Calculated properties

compound; system; method; remark; result
O_i near the SiO2/Al0.25Ga0.75N interfaces (polar faces of Al0.25Ga0.75N); 0.3 Å into the amorphous SiO2 from interface 2, the N face, (000-1), of Al0.25Ga0.75N against SiO2, bonded to 1 Ga + 1 O + 1 Si at charge +2, bonded to 1 Ga + 1 Si at charge -2; HSE; "one site in one model; the defect moves or rebonds away from this site; not converged with the cell's size; an unsure charge correction; its depth differs with its charge; this method missed its lab check"; "defect transition level (0/-2) above EV of Al0.25Ga0.75N 2.09 eV; (0/-2) charge transition level below the CBM of Al0.25Ga0.75N 1.63 eV; ε(0/-2) − E_VBM, a-SiO2 2.94 eV; Ec − E(0/-2), amorphous SiO2 4.53 eV"
Ga dangling bond (backed by three N) with added NH2 near the interface of Al2O3 on Al0.25Ga0.75N(0001); 0.8 Å from the Al2O3/Ga-face Al0.25Ga0.75N(0001) interface (interface 1), on the Al0.25Ga0.75N side; r²SCAN; "one site in one model; one charge is only metastable; the glass itself may hold the carrier; a lower structure may be missing; the passivant also bonds to other atoms; its depth differs with its charge; the same calculation in HSE06 missed its lab check"; defect transition level (+2/+1) above EV of Al0.25Ga0.75N -0.10 eV